First-principles data

hybrid DFT (HSE06) predicts that Ga4GeS4 (space group No. 9) has a calculated band gap of 2.87 eV.